First-principles data

cubic CsAu(110) on top of monoclinic ZrS3(001) by r2SCAN+rVV10 with HSE06 band edges -> valence offset (film less substrate) 2.33 eV, conduction offset (film less substrate) 1.44 eV
hexagonal V2AlC(0001) on tetragonal PbTiO3(100) by r2SCAN+rVV10 with HSE06 band edges (remark: this method failed a lab check: a barrier's change between two metals on one substrate) -> electron barrier 0.18 eV, hole barrier 2.67 eV
Ga on AlGaAs2(110) by DFT (r2SCAN) -> interface energy 0.68 J/m²
A15 W(110) on eulytine-type Bi4Ge3O12(110) by r2SCAN+rVV10 with HSE06 band edges (remark: this method failed a lab check: a barrier's change between two metals on one substrate) -> hole barrier 3.19 eV
AgTaO3–SrGeO3 heterointerface on SrTiO3(001) by a dielectric-dependent hybrid + SOC -> hole barrier from the first layer into the second 0.414 eV, calculated first layer's gap 3.285 eV, calculated second layer's gap 2.206 eV
rhombohedral GeTe(11-20) on top of orthorhombic Si2CN4(100) by r2SCAN+rVV10 with HSE06 band edges -> valence offset (film less substrate) 2.14 eV, conduction offset (film less substrate) -2.92 eV
crystalline MoN/a-HfSiO4, interfacial oxygen 4.5 nm⁻² by DFT (r2SCAN) (remark: a learned potential made the glass) -> work function of the parted electrode 5.397 eV
I-42d CuAlTe2(110) on I-42d CdSnP2(110) by r2SCAN+rVV10 with dielectric-dependent hybrid r2SCAN band edges (remark: not checked against measurements) -> valence offset (film less substrate) 0.31 eV, conduction offset (film less substrate) 1.26 eV
tetragonal AlInP2(100) [zincblende (110)] grown on trigonal Mg3Sb2(0001) by r2SCAN+rVV10 -> work of separation 1.04 J/m², shortest distance across 2.48 Å, interface dipole 1.43 eV
PdS2 on WSSe by r2SCAN+rVV10 with HSE06 band edges -> electron barrier from the lower sheet into the upper -0.647 eV
interface between a-TaYO4 and SiGe3 by r2SCAN with hybrid band edges (remark: a learned potential made the glass; this method failed its lab check) -> electron barrier 1.85 eV, hole barrier 3.262 eV
Sr3Pt/a-Al2O3 by DFT (r2SCAN) (remark: a learned potential made the glass) -> work function of the parted electrode 2.555 eV
cubic SrO(100) grown on rhombohedral ZnTiO3(0001) by r2SCAN+rVV10 -> work of separation 1.22 J/m², shortest distance across 1.91 Å, interface dipole -0.81 eV
KTa0.75Nb0.25O3–Ba0.5Sr0.5Zr0.25Ti0.75O3 heterointerface on Ba0.5Sr0.5Zr0.25Ti0.75O3(001) by a dielectric-dependent hybrid + SOC (remark: this method failed a lab check: barrier for electrons) -> electron barrier from the first layer into the second 0.282 eV
cubic ScPdSb(110) on top of tetragonal MgF2(110) by r2SCAN+rVV10 with HSE06 band edges -> valence offset (film less substrate) 7.29 eV, conduction offset (film less substrate) -1.95 eV
R-3m PtTe(0001) on Pm-3m Sr3SnO(110) by r2SCAN+rVV10 -> work of separation 1.00 J/m², shortest distance across 3.13 Å, contact potential 2.88 eV
interface between a-Ta0.6Al0.4O2.1 and 4H-SiC by dielectric-dependent PBE0 (remark: a learned potential made the glass) -> calculated insulator gap 6.367 eV
ZrRh3/β-Ga2O3(100) interface by DFT (r2SCAN) -> interface energy -0.27 J/m²
R-3c AlF3(01-12) on R3m Sb2TeSe2(0001) by r2SCAN+rVV10 -> work of separation 0.20 J/m², shortest distance across 3.12 Å
cubic TlBr(110) on top of rhombohedral InSe(0001) by r2SCAN+rVV10 with HSE06 band edges -> valence offset (film less substrate) -0.12 eV, conduction offset (film less substrate) 0.61 eV
InSn on amorphous HfO2 by DFT (r2SCAN) (remark: a learned potential made the glass) -> work function of the parted electrode 4.024 eV, unrelaxed work of separation 0.474 J/m²
V3Si/Si(111) interface, with Te segregated at the interface by r2SCAN with HSE06 band edges (remark: this method failed its lab check) -> electron barrier 0.21 eV, hole barrier 0.91 eV
Y3Si5/SiGe(110) interface by r2SCAN with HSE06 band edges -> electron barrier 0.85 eV, hole barrier 0.18 eV
PbZrO3–Ba0.5Ca0.5SnO3 heterointerface on YLuO3(001) by a dielectric-dependent hybrid + SOC (remark: this method failed a lab check: barrier for electrons) -> electron barrier from the first layer into the second -1.032 eV
film of Al3Sc(111) on NaCl(001) by r2SCAN+rVV10 with HSE06 band edges -> electron barrier 2.83 eV
hexagonal Ta2AlC(0001) on palmierite-type Sr3V2O8(0001) by r2SCAN+rVV10 with HSE06 band edges (remark: this method failed a lab check: a barrier's change between two metals on one substrate) -> electron barrier 0.43 eV, hole barrier 4.80 eV
trigonal Tm2O2S(0001) on top of orthorhombic Sr2Si(001) by r2SCAN+rVV10 with HSE06 band edges (remark: 4f levels left out) -> valence offset (film less substrate) -2.75 eV, conduction offset (film less substrate) 0.59 eV
crystalline V3YN4/a-HfO2 by r2SCAN with HSE06 band edges (remark: a learned potential made the glass; doubtful) -> hole barrier 4.252 eV
InAs [F-43m, #216] by hybrid DFT (HSE06) -> calculated band gap with spin-orbit coupling 0.29 eV; vs measured: band gap 0.35 eV (298 K)
tetragonal Li2CN2(100) grown on tetragonal SnO2(110) by r2SCAN+rVV10 -> work of separation 1.13 J/m², shortest distance across 2.05 Å, interface dipole -1.60 eV
β-Al0.5Ga1.5O3–β-Al1.25Ga0.75O3 heterointerface on β-Al1.25Ga0.75O3(001) by a dielectric-dependent hybrid + SOC (remark: this method failed a lab check: barrier for holes) -> hole barrier from the first layer into the second 0.182 eV
Pm-3m PbTiO3(110) on Pnma SrTa2O6(100) by r2SCAN+rVV10 -> work of separation 2.36 J/m², shortest distance across 2.11 Å, interface dipole -1.12 eV